- fluorosilicate glass (SiOF) with 7 atomic percent fluorine (model composition Si36F8O68), reaction Si-O + HF → Si-F + H-O of one molecule with one Si-O bond, at one 1.63 Å bond picked for a low transition state, with the attacked Si bonded to 4 O, and the leaving O to 2 Si at an angle of 132° to the bond: transition-state theory on r2SCAN+rVV10 (remark: not checked against measurements; the glass is a bond-switching model; the highest of 2 saddles; no tunnelling or back reaction) log₁₀(k_0/s⁻¹) at 900 °C, with the zero-point term absorbed into the prefactor k_0 11.6
- a-SiCN:H with 39 at.% H (modeled as Si36N22C28H54), reaction Si-H + H2S → Si-SH + H2 of one molecule with one Si-H bond, at one 1.5 Å bond picked for a low transition state, with the attacked Si bonded to 2 H, 1 N and 1 C, and the leaving H to 1 Si: transition-state theory on r2SCAN+rVV10 (remark: not checked against measurements; the glass is a bond-switching model; no tunnelling or back reaction) log₁₀(k_0/s⁻¹) at 25 °C, with the zero-point term absorbed into the prefactor k_0 12.3, log₁₀ k (k in s⁻¹, from the reactant complex, 400 °C) -1.6, common logarithm of the rate per bond in s⁻¹ at sorption equilibrium with 1 bar of gas at 400 °C -4.8, log₁₀(k_0/s⁻¹) at 400 °C, with the zero-point term absorbed into the prefactor k_0 11.7, log₁₀ k (k in s⁻¹, from the reactant complex, 900 °C) 3.8, common logarithm of the rate per bond in s⁻¹ at sorption equilibrium with 1 bar of gas at 900 °C -0.2
- porous OSG (SiCOH) with CH3/Si = 2/3 (Si27C18O45H54 cell), reaction Si-O + H2O → Si-OH + H-O of one molecule with one Si-O bond, at one 1.63 Å bond picked as typical, with the attacked Si bonded to 3 O and 1 C, and the leaving O to 2 Si at an angle of 134° to the bond: transition-state theory on r2SCAN+rVV10 (remark: not checked against measurements; the glass is a bond-switching model; no tunnelling or back reaction) log₁₀(k_0/s⁻¹) at 25 °C, with the zero-point term absorbed into the prefactor k_0 12.5, log₁₀ k (k in s⁻¹, from the reactant complex, 400 °C) -0.8, common logarithm of the rate per bond in s⁻¹ at sorption equilibrium with 1 bar of gas at 400 °C -4.6, log₁₀(k_0/s⁻¹) at 400 °C, with the zero-point term absorbed into the prefactor k_0 11.7, log₁₀ k (k in s⁻¹, from the reactant complex, 900 °C) 4.3, common logarithm of the rate per bond in s⁻¹ at sorption equilibrium with 1 bar of gas at 900 °C -0.3
- hydrogenated amorphous silicon carbide (SiC:H) with 42% H (modelled as Si40C44H60), reaction Si-CH3 + H2O → Si-OH + CH4 of one molecule with one Si-CH3 bond, at one 1.89 Å bond picked as typical, with the attacked Si bonded to 4 C, and the leaving C to 3 H and 1 Si at angles of 104°, 109° and 122° to the bond: transition-state theory on r2SCAN+rVV10 (remark: not checked against measurements; the glass is a bond-switching model; no tunnelling or back reaction) log₁₀(k_0/s⁻¹) at 25 °C, with the zero-point term absorbed into the prefactor k_0 12.7, log₁₀ k (k in s⁻¹, from the reactant complex, 400 °C) -6.5, common logarithm of the rate per bond in s⁻¹ at sorption equilibrium with 1 bar of gas at 400 °C -9.6, log₁₀(k_0/s⁻¹) at 400 °C, with the zero-point term absorbed into the prefactor k_0 11.6, log₁₀ k (k in s⁻¹, from the reactant complex, 900 °C) 0.8, common logarithm of the rate per bond in s⁻¹ at sorption equilibrium with 1 bar of gas at 900 °C -3.2
- densified form of amorphous SiO2, reaction Si-O + H2O → Si-OH + H-O of one molecule with one Si-O bond, at one 1.65 Å bond picked for a low transition state, with the attacked Si bonded to 4 O, and the leaving O to 2 Si at an angle of 123° to the bond: transition-state theory on r2SCAN+rVV10 (remark: not checked against measurements; the glass is a bond-switching model; no tunnelling or back reaction) log₁₀(k_0/s⁻¹) at 900 °C, with the zero-point term absorbed into the prefactor k_0 13.8